First-principles data

formula  space group  case  theory  remark  result  observed
Janus SnSSe  P3m1  As substituting for Se, 16.7% As  rev-vdW-DF2  -  lattice parameter a 3.753 Å; lattice parameter c 6.036 Å; ⟨d<sub>NN</sub>⟩ (dopant site, 3-fold coordination) 2.747 Å; relative change in volume per atom -0.327 %  -
PtGe  -  (010) slab, about 7 Å thick  DFT (PBEsol)  -  density of states N(E) averaged over approximately E<sub>F</sub> ± 0.2 eV 0.425 states/eV per atom  -
In<sub>2</sub>Al<sub>2</sub>N<sub>3</sub>P  Pmm2, #25  substitutional Pb on the Al site (next to 2 N), 1 in 8  SevenNet-0 (machine-learned potential)  doubtful: it relaxed to a cell whose proportions differ from the given one's by over 8%  substitution energy 2.51 eV  -
ordered Cd<sub>0.5</sub>Zn<sub>0.5</sub>Te  P-4m2, #115  neutral Cd monovacancy, 32-atom cell, from the pure elements  DFT (r2SCAN)  doubtful  E<sub>f</sub> 2.58 eV  -
diamond (C)  -  (111) surface plane, 14.4 Å film, hydrogen-capped  PET-MAD-S 1.6 (machine-learned potential)  -  surface energy γ relative to the bulk crystal and gas-phase H<sub>2</sub> -0.774 J/m²  -
anatase (TiO<sub>2</sub>)  -  (110) surface plane, 9.3 Å film  RPBE  doubtful: it includes the strain energy of another functional's geometry  surface energy σ 0.89 J/m²  TiO2 (anatase, I41/amd): mean surface energy = 0.7 J/m²
Cs<sub>4</sub>PdPtC<sub>4</sub>  P-3m1, #164  substitutional Co on the Pd site, 1 in 4  optB88-vdW  -  largest atomic spin magnetic moment 1.080 μB  -
HfZr<sub>5</sub>Au<sub>2</sub>Ag  Fmm2, #42  (100) surface plane, 4.6 Å film  DFT (PBEsol)  -  workfunction 3.88 eV  -
Li4AuCuSb2  R3m  (11-20) surface, 11.3 Å film  HSE06+D3(BJ)  -  ionisation energy 3.63 eV  -
half-Heusler NiMnSb  F-43m  -  DFT (PBEsol)  -  lattice parameter a 5.819 Å; D<sub>calc</sub> 7.933 g/cm3; mean NN distance 2.520 Å; separation of the closest pair of atoms 2.520 Å  a = 5.929 Å (C1_b), density = 7530 kg/m³ (C1_b half-Heusler)
BiSbTe<sub>3</sub>  -  neutral Bi on the Te site (next to 2 Bi and 1 Sb) in a sheet, 20-atom cell  revPBE+D3(BJ)  doubtful  workfunction 4.61 eV  -
NbW<sub>3</sub>Se<sub>8</sub>  Pmm2, #25  neutral Se monovacancy (site 2 of 4), 24-atom cell, from the pure elements  PBE+D3(BJ)  -  E<sub>f</sub> 2.97 eV  -
Pd<sub>2</sub>Ni<sub>3</sub>  C2/m, #12  -  DFT (PBE)  -  lattice parameter a 8.764 Å; b lattice parameter 2.669 Å; lattice parameter c 6.447 Å; D<sub>calc</sub> 10.09 g/cm3; mean NN distance 2.545 Å; angle between the a and c axes of the conventional cell 121.9 deg  -
ZrBr<sub>3</sub>  P6<sub>3</sub>/mcm, #193  substitutional I on the Br site, 16.7% I  LDA+SOC  doubtful  density of states N(E) averaged over approximately E<sub>F</sub> ± 0.4 eV 0.345 states/eV per atom  -
GaAlNAs  P3m1, #156  -  DFT (PBE)  -  density of states N(E) averaged over approximately E<sub>F</sub> ± 0.2 eV 0.144 states/eV per atom; average Fermi velocity 4.063 10⁵ m/s  -
ZnGeO2  -  sheet  AM05  doubtful  ionisation energy 4.69 eV  -
InGaNAs  R3m, #160  -  RPBE  -  density of states N(E) averaged over approximately E<sub>F</sub> ± 0.2 eV 0.281 states/eV per atom  -
cubic SrTiO<sub>3</sub>  -  neutral Sr monovacancy, 40-atom cell, from the pure elements  RPBE  doubtful: it includes the strain energy of another functional's geometry  E<sub>f</sub> 7.78 eV  -
ordered GaSe<sub>0.25</sub>S<sub>0.75</sub>  Cm, #8  -  SevenNet-0+D3(BJ) (machine-learned potential)  without LO-TO splitting  highest-frequency Γ mode without LO–TO splitting 324 1/cm  -
BaSrTiVO<sub>6</sub>  Pmmm, #47  -  DFT (PBE)  -  D<sub>calc</sub> 5.659 g/cm3; mean NN distance 2.125 Å; lattice parameter a 3.936 Å; b lattice parameter 5.594 Å; lattice parameter c 5.594 Å; mean bond length at the Sr site for 12-fold coordination 2.779 Å  -
ordered CoGe<sub>0.25</sub>Si<sub>0.75</sub>  R3, #146  neutral Co on the Ge site, 32-atom cell, from the pure elements  PET-OMat-S (machine-learned potential)  -  E<sub>f</sub> 0.89 eV  -
WMo<sub>2</sub>  Fmmm, #69  (010) surface plane, 4.4 Å film  DFT (PBEsol)  -  surface energy σ 3.12 J/m²  -
layered hexagonal AlN  -  (0001) surface plane, 8.4 Å film  HSE06@PBE  -  electron affinity 1.80 eV  AlN (phase not stated): electron affinity = 1.9 eV (clean surface, approximate)
ordered AlAs<sub>0.5</sub>Sb<sub>0.5</sub>  R3m, #160  -  DFT (LDA)  -  incompressibility 64 GPa  -